Calculated properties

When the (11-20) face of trigonal ZnSnAs2 in P3m1, No. 156 (slab thickness = 4.2 Å) is calculated with HSEsol, the VBM depth below vacuum is 5.84 eV.